DFT results

PBEsol predicts that RbLaAsCl (R3m) (-1% biaxial strain in the (0001) plane) has a strain along the (0001) plane normal of 0.886 %.
PBEsol gives α-trisilicon tetranitride (biaxial ε∥ = -1%, (0001) plane) a strain along the (0001) plane normal of 0.597 %.
PBE+D3(BJ) predicts that TaMoS3Se (P3m1) (biaxial ε∥ = -2%, (0001) plane) has a strain along the (0001) plane normal of 0.585 %.
LDA gives magnesium zinc sulfide (MgZn2S3) (P3m1) (biaxial ε∥ = +2%, (0001) plane) a strain along the (0001) plane normal of -1.367 %.
PBEsol predicts that Ag3Sb (P-6m2) (-1% biaxial strain in the (0001) plane) has a strain along the (0001) plane normal of 0.915 %.
PBE gives bismuth aluminum oxide (BiAlO3) (R3m) (biaxial ε∥ = -3%, (0001) plane) a strain along the (0001) plane normal of 0.812 %.
r²SCAN predicts that KMgNiO6I (P312) (biaxial ε∥ = +2.4%, (0001) plane) has a strain along the (0001) plane normal of -0.490 %.
PBEsol predicts that MgCdZnO3 (P3m1) (-2% biaxial strain in the (0001) plane) has a strain along the (0001) plane normal of 1.518 %.
PBE+D3(BJ) predicts that WMoS2Se2 (P3m1) (+1.5% biaxial strain in the (0001) plane) has a strain along the (0001) plane normal of -0.527 %.
PBE+D3(BJ) predicts that TiAsCl (P3m1) (biaxial ε∥ = -1%, (0001) plane) has a strain along the (0001) plane normal of 0.443 %.
PBE+D3(BJ) predicts that TaW3S7Se (P3m1) (biaxial ε∥ = +1.5%, (0001) plane) has a strain along the (0001) plane normal of -0.430 %.
PBE+D3(BJ) predicts that AlBNP (P-6m2) (+1% biaxial strain in the (0001) plane) has a strain along the (0001) plane normal of -0.023 %.
PBE gives PbCdSeTe (R3m) (-0.5% biaxial strain in the (0001) plane) a strain along the (0001) plane normal of 0.539 %.
rev-vdW-DF2 predicts that GeBiGaTe4 (R3m) (biaxial ε∥ = +1%, (0001) plane) has a strain along the (0001) plane normal of -1.270 %.
PBEsol predicts that ReO3 (rhenium(VI) oxide) (P6322) (biaxial ε∥ = -1.5%, (0001) plane) has a strain along the (0001) plane normal of 1.089 %.
PBEsol gives scandium indium nitride (ScIn3N4) (P3m1) (biaxial ε∥ = -1.6%, (0001) plane) a strain along the (0001) plane normal of 1.554 %.
PBE+D3(BJ) gives 2H-tungsten(IV) selenide (biaxial ε∥ = -2.4%, (0001) plane) a strain along the (0001) plane normal of 0.949 %.
PBE gives gadolinium indium nitride (GdInN2) (R-3m) (biaxial ε∥ = +2%, (0001) plane) a strain along the (0001) plane normal of -1.251 %.
r²SCAN+D3(BJ) predicts that PbGeP2 (P3m1) (-3.6% biaxial strain in the (0001) plane) has a strain along the (0001) plane normal of 1.050 %.
PBE gives MgSiN2 (magnesium silicon nitride) (R3m) (biaxial ε∥ = +1.5%, (0001) plane) a strain along the (0001) plane normal of -0.493 %.
r²SCAN predicts that calcite-type gallium orthoborate (biaxial ε∥ = +1.2%, (0001) plane) has a strain along the (0001) plane normal of -0.931 %.
PBEsol gives rhombohedral perovskite lanthanum gallium oxide (biaxial ε∥ = -1.5%, (0001) plane) a strain along the (0001) plane normal of 1.074 %.
PBE predicts that Au3In2 (P-3m1) (-1% biaxial strain in the (0001) plane) has a strain along the (0001) plane normal of 0.827 %.
PBE predicts that nitratine (NaNO3) (R-3c) (-1% biaxial strain in the (0001) plane) has a strain along the (0001) plane normal of 1.124 %.